Calculated properties

* ClF3 adsorbed on the clean Rh(111) surface, coverage 1.01 per nm², reacted: split into Cl (on Rh) and 3 × F (on Rh), 3 Cl-F bonds opened: r2SCAN+rVV10 (remark: this method missed its lab check) adsorption energy with surface reaction, referenced to the gas-phase molecule (exothermic negative) -8.57 eV
* F2 on 4H-SiC(0001) terminated by one H atom per surface Si atom, coverage 1.02 per nm², reacted: split into F (on Si) and HF (with H from the surface, unbound), 1 F-F bond opened: HSE06-D3//r2SCAN+rVV10 (remark: not checked against measurements; other products may be lower) adsorption energy with surface reaction, referenced to the gas-phase molecule (exothermic negative) -7.25 eV
* H2O2 on (2×1) Si0.5Ge0.5(100) with the dimer dangling bonds saturated by chlorine, one Cl per dimer atom, coverage 0.82 per nm², reacted: split into 2 × OH (on Si), 1 O-O bond opened: ωB97M-V//r2SCAN+rVV10 (remark: not checked against measurements; one random arrangement of the alloy; other products may be lower) adsorption energy with surface reaction, referenced to the gas-phase molecule (exothermic negative) -4.56 eV
* AsH3 on clean β-Ga2O3(010), coverage 0.73 per nm², reacted: split into AsH2 (on Ga) and H (on O), 1 As-H bond opened: rev-vdW-DF2//r2SCAN+rVV10 (remark: not checked against measurements; the surface is metastable, as it has a lower form; other products may be lower) adsorption energy with surface reaction, referenced to the gas-phase molecule (exothermic negative) -2.03 eV
* HBr adsorbed on aminated monoclinic HfO2(001), with 3.8 bridging NH2 and 3.8 bridging OH per nm², coverage 0.95 per nm², reacted: split into Br (on Hf) and H (on O), 1 Br-H bond opened: rev-vdW-DF2//r2SCAN+rVV10 (remark: not checked against measurements; the surface is metastable, as it has a lower form; other products may be lower) adsorption energy with surface reaction, referenced to the gas-phase molecule (exothermic negative) -1.27 eV
* SiF4 adsorbed on bare anatase TiO2(101), coverage 0.86 per nm², reacted: split into SiF3 (on O and Ti) and F (on Ti), 1 Si-F bond opened: r2SCAN+rVV10 (remark: not checked against measurements; other products may be lower) adsorption energy with surface reaction, referenced to the gas-phase molecule (exothermic negative) -1.29 eV
* ZnEt2 adsorbed on Ge(100)-(2×1), with one Cl on each dimer atom, coverage 0.78 per nm², reacted: split into ZnC2H5Cl (with Cl from the surface, unbound) and C2H5 (on Ge), 1 Zn-C bond opened: HSE06-D3//r2SCAN+rVV10 (remark: not checked against measurements; other products may be lower) adsorption energy with surface reaction, referenced to the gas-phase molecule (exothermic negative) -1.72 eV
* HBr adsorbed on the clean Ni(111) surface, coverage 1.20 per nm², reacted: split into Br (on Ni) and H (on Ni), 1 Br-H bond opened: RPBE (remark: the same calculation in r2SCAN+rVV10 missed its lab check; other products may be lower) adsorption energy with surface reaction, referenced to the gas-phase molecule (exothermic negative) -1.58 eV
* C2H2 on trimethylsilylated α-cristobalite SiO2(101) (2.4 OSiMe3 and 2.4 OH per nm²), coverage 0.61 per nm², reacted: C3H5 (with CH3 from the surface, on Si): ωB97M-V//r2SCAN+rVV10 (remark: not checked against measurements; one of several forms of this termination; other products may be lower) adsorption energy with surface reaction, referenced to the gas-phase molecule (exothermic negative) -1.90 eV
* AlMe3 adsorbed on bare amorphous Al2O3, coverage 0.90 per nm², reacted: split into AlC2H6 (on Al and O) and CH3 (on Al), 1 Al-C bond opened: RPBE-D3//r2SCAN+rVV10 (remark: not checked against measurements; one small patch, and a learned potential made the glass; counts from the monomer, though the vapour can be largely dimers; other products may be lower) adsorption energy with surface reaction, referenced to the gas-phase molecule (exothermic negative) -2.70 eV
* SiH2I2 adsorbed on bare Si(100), with buckled dimers (p(2×2)), coverage 0.85 per nm², reacted: split into SiH2I (on Si) and I (on Si), 1 I-Si bond opened: r2SCAN+rVV10 (remark: this method missed its lab check; other products may be lower) adsorption energy with surface reaction, referenced to the gas-phase molecule (exothermic negative) -3.01 eV
* adsorbed RuO4 on the clean (001) surface of C54-TiSi2, coverage 0.64 per nm², reacted: split into RuO3 (on Si and Ti) and O (on Si and Ti), 1 Ru-O bond opened: r2SCAN+rVV10 (remark: not checked against measurements; the thin slab distorts; the surface is metastable, as it has a lower form; other products may be lower) adsorption energy with surface reaction, referenced to the gas-phase molecule (exothermic negative) -11.06 eV